Simulation summary

[PBE] orthorhombic PbICl in Pnma, #62: magnetic moment = 0.00 Bohr magnetons per atom
[r²SCAN] orthorhombic VW₂CrB₆ in Amm2, #38: enthalpy of formation = -0.47 eV/atom
[r²SCAN] hexagonal CsZrTe₂ in P6₃/mmc, #194: calculated bandgap energy = 0.00 eV
[r²SCAN] cubic CaPtBi in F4̄3m, #216: enthalpy of formation = -0.84 eV/atom
[r2SCAN+rVV10] orthorhombic Rb₂O₂ in Immm, #71: K_0 = 32 GPa
[r²SCAN] orthorhombic Ac₂Cu₂O₅ in Pbam, #55: magnetic moment = 0.00 Bohr magnetons per atom
[r²SCAN] rhombohedral Ni₄Be₅P in R3̄m, #166: calculated bandgap energy = 0.00 eV
[r²SCAN] triclinic Rb₄Pb₂Ti₃O₇ in P1̄, #2: enthalpy of formation = -2.33 eV/atom
[rev-vdW-DF2] vacancy-ordered double perovskite Rb₂SnBr₆: calculated bandgap energy = 0.95 eV
[PBE] hexagonal Na₂MgSi in P6₃/mmc, #194: ρ = 1.71 g/cm^3, cohesive energy of the solid = 2.10 eV/atom
[r2SCAN with spin-orbit coupling] rhombohedral Rb₃LaI₆ in R3, #146: r2SCAN spin splitting at the valence band maximum = 0.000 meV, Rashba parameter at the VBM (r2SCAN) = 0.01 eV Å, CB-edge spin splitting Δ_c from r2SCAN = 2 meV, Rashba parameter at the conduction band minimum (r2SCAN) = 0.01 eV Å, valley splitting at the valence band maximum (r2SCAN) = 0.000 meV
[r2SCAN+U] orthorhombic BaThTi₂O₆ in Pmc2₁, #26: atomic volume = 13.0 Å³ per atom
[r2SCAN+U] trigonal FeTiI₄ in P3̄m1, #164: maximum magnetic moment on an individual atom = 3.65 μ_B, net magnetization = 0.00 T, lowest energy among non-FM spin configurations, referenced to FM = -5 meV per magnetic atom
[a learned potential, which relaxed it where DFT didn't] monoclinic Li₆C₂O₇ in C2/m, #12: MLIP-relaxed volume = 9.37 Å³ per atom, E_form (relaxed and evaluated with an ML potential) = -2.060 eV/atom, ML-predicted energy above hull at the ML-relaxed geometry = 62 meV per atom
[r2SCAN+U] monoclinic MgMn₁₉O₂₀ in Pm, #6: maximum magnetic moment on an individual atom = 4.05 μ_B, net magnetization = 0.11 T, lowest energy among non-FM spin configurations, referenced to FM = -125 meV per magnetic atom
[r2SCAN+rVV10] 6R-CaGe₂ in R3̄m, #166: atomic volume = 23.1 Å³ per atom